First-principles data

Crystal & Symmetry & Case & Theory & Result \\
\hline
rhombohedral La1 Na1 Te2 & R3m, rhombohedral & - & GGA-PBEsol & Debye temperature from elastic constants 149.2 K \\
M-type LuTaO$_{4}$ & - & - & r²SCAN50+SOC & calculated smallest direct gap 9.319 eV \\
orthorhombic ordered Cd$_{0.25}$Zn$_{0.75}$Se$_{0.25}$Te$_{0.75}$ & Amm2, orthorhombic & ε$_{biax}$ = -0.5% in the (010) plane & DFT-LDA & V/N 27.2 Å³/atom \\
Sr5SSe4 & I4/mmm & at 2 GPa & GGA-PBEsol & V/N 28.0 Å³/atom \\